formula	space group	system	functional	remark	result
Mg2CdSn3O6	Cm	-	vdW-DF2	-	volume per atom 19.7 Å³ per atom
MgCdCu3Sn	P63mc	-	PBEsol	without LO-TO splitting	highest Γ-point phonon frequency 266 cm⁻¹
C6H6Ga2F2O4	P-1	-	r2SCAN+D4	-	minimum optical phonon frequency ω_min at the Γ point (imaginary modes negative) 65.70 cm⁻¹; average high-frequency dielectric constant 2.793; directionally averaged long-wavelength refractive index 1.671
Hf6SiGe5	C2	-	SevenNet-l3i5 (machine-learned potential)	-	volume per atom 18.3 Å³ per atom
Zr2Ti3Si4	P21/c	-	revTPSS	-	theoretical E_gap 0.00 eV
Hf3SnS5Se3	P3m1	-	HSE06	-	theoretical Eg (direct) 1.747 eV
Ga2Al4N5As	P3m1	-	r²SCAN	-	unit cell dimension a 3.221 Å; cell length c 16.38 Å; density ρ 4.426 g/cm³; mean nearest-neighbour distance 1.946 Å
Cu2ZnCdGa2S6	P1	biaxial ε∥ = -2.4%, (001) plane	r²SCAN	-	effective mass of electrons 0.17 m0